DFT results

formula	space group	method	remark	direct absorption onset at α = 1 μm⁻¹ [eV]	theoretical blueshift of the absorption onset from the bandgap [eV]	direct absorption onset at α = 10 μm⁻¹ [eV]	coefficient of direct absorption for 589 nm light [per μm]	maximum theoretical PV efficiency for a 0.5-micrometer-thick absorber (direct absorption only) [%]
Ba2LaNbO6	No. 12	r²SCAN shifted to the HSE06 gap	-	4.87	0.29	5.41	0.00	0.0
brannerite-type PuTi2O6	-	r²SCAN shifted to the HSE06 gap	-	3.31	0.27	4.88	0.00	2.0
zirconium germanate (ZrGeO4)	No. 141	r²SCAN shifted to the HSE06 gap	-	6.51	0.20	6.89	0.00	0.0
Rb2NaIn3Br6	C2/m	r²SCAN+rVV10 shifted to the HSE06 gap	-	3.49	0.25	4.05	0.00	1.4
Na3SmTb2S6	No. 12	r²SCAN shifted to the HSE06 gap	4f levels left out	3.89	0.74	3.95	0.00	0.1
CsKHgCl4	P21/m	r²SCAN+rVV10 shifted to the HSE06 gap	-	4.20	0.04	4.67	0.00	0.0
NaClO4·H2O	No. 15	r²SCAN shifted to the HSE06 gap	-	8.43	0.85	9.41	0.00	0.0
ZnVP2O7	No. 2	r²SCAN+U shifted to the HSE06 gap	-	4.68	1.70	7.60	0.00	0.7
CsTiSn2Cl8	No. 2	r²SCAN+U+rVV10 shifted to the HSE06 gap	-	3.01	0.14	4.40	0.00	2.0
K3Tl2Br5	No. 12	r²SCAN+rVV10 shifted to the HSE06 gap	-	4.48	0.02	4.89	0.00	0.0
TlAg2InCl6	R3	r²SCAN+rVV10 shifted to the HSE06 gap	-	3.80	0.30	4.52	0.00	0.5
La6MgGe2S14	No. 143	r²SCAN shifted to the HSE06 gap	-	3.29	0.45	3.59	0.00	2.5
K2UBr4Cl2	No. 12	r²SCAN+U shifted to the HSE06 gap	-	3.22	0.18	4.45	0.00	0.6
Li3NdBi2S6	No. 12	r²SCAN shifted to the HSE06 gap	4f levels left out	3.11	0.39	3.33	0.00	3.0
Cs3EuF6	No. 166	r²SCAN shifted to the HSE06 gap	-	5.22	0.02	7.31	0.00	0.0
KCoScF6	No. 149	r²SCAN+U shifted to the HSE06 gap	-	6.28	1.06	7.99	0.00	0.0
SrZnFe(PO4)2	No. 2	r²SCAN+U shifted to the HSE06 gap	-	4.04	0.22	6.78	0.00	0.0
C12H19N5O2	No. 2	r²SCAN+rVV10 shifted to the HSE06 gap	-	3.56	0.04	3.62	0.00	1.0
strontium hexafluorozirconate (SrZrF6)	No. 67	r²SCAN shifted to the HSE06 gap	-	8.89	0.17	9.07	0.00	0.0
ordered Ba1.5Sr0.5MgTeO6	No. 160	r²SCAN shifted to the HSE06 gap	-	4.66	0.61	5.83	0.00	0.0
CsCaRhF6	No. 74	r²SCAN shifted to the HSE06 gap	-	3.62	0.26	3.90	0.00	0.7
BaSr2TeO6	No. 14	r²SCAN shifted to the HSE06 gap	-	5.53	0.59	6.05	0.00	0.0
SrPb(OH)2Br2	No. 8	r²SCAN shifted to the HSE06 gap	-	4.22	0.02	4.78	0.00	0.0
FeGeSbO6	No. 163	r²SCAN+U shifted to the HSE06 gap	-	3.60	0.08	3.72	0.00	1.0
KBiSn2F8	No. 10	r²SCAN shifted to the HSE06 gap with spin–orbit coupling	-	3.44	0.13	4.40	0.00	1.5
InCrWO6	No. 163	r²SCAN+U shifted to the HSE06 gap	-	3.29	0.14	4.05	0.00	2.2
CsAgZn2Cl6	No. 15	r²SCAN+rVV10 shifted to the HSE06 gap	-	4.94	0.66	5.98	0.00	0.0
KVO(AsO4)	Pna21	r²SCAN+U shifted to the HSE06 gap	-	3.13	0.20	3.44	0.00	3.5
CsCm(SeO4)2	No. 147	r²SCAN shifted to the HSE06 gap	-	5.76	0.19	6.45	0.00	0.0
CdMnSnCl6	No. 163	r²SCAN+U+rVV10 shifted to the HSE06 gap	-	3.87	0.06	4.07	0.00	0.1
Bi3TiSbO9	P21	r²SCAN shifted to the HSE06 gap	-	4.45	0.12	4.56	0.00	0.0
Sr2(SeO4)F2	C2/c	r²SCAN shifted to the HSE06 gap	-	6.84	0.68	7.31	0.00	0.0